Computed values

formula	system	method	remark	mean phonon-defect scattering rate from the force-constant change alone (2 THz) [ns⁻¹]	mean phonon-defect scattering rate from the force-constant change alone (3 THz) [ns⁻¹]	mean phonon-defect scattering rate from the force-constant change alone (4 THz) [ns⁻¹]	mean phonon-defect scattering rate from the force-constant change alone (6 THz) [ns⁻¹]	mean phonon-defect scattering rate from the force-constant change alone (8 THz) [ns⁻¹]	mean phonon-defect scattering rate from the force-constant change alone (12 THz) [ns⁻¹]
beta-carborundum	substitutional Nb impurity at the C site, defect charge +1, Nb in a relaxed off-site position, scattering by free carriers excluded, 1e20 defects per cm³	PBEsol (partly with r2SCAN force constants) + T-matrix and Boltzmann transport	the same calculation in r2SCAN missed its lab check on dopants that give free carriers; the defect's scattering is probably a little low; from a small supercell, whose images affect the defect strongly	0.45	3.2	22	160	180	140